Simulation summary

crystal & case & method & remark & quadrupole coupling eQVzz/h of ⁹¹Zr [MHz] & net spin on the atom (in its Voronoi cell) [electrons] \\
\hline
monoclinic zirconium dioxide & substitutional yttrium impurity at the zirconium site (Y$_{\mathrm{Zr}}$), charge 0, spin 1/2, about C1 symmetry, nucleus: Zr with 7 O at 2.06 to 2.19 Å, 2.19 Å from the atom with the most spin & DD-PBE0 on HSE06 geometries & a lower, rearranged state exists & -27.3 & -0.014 \\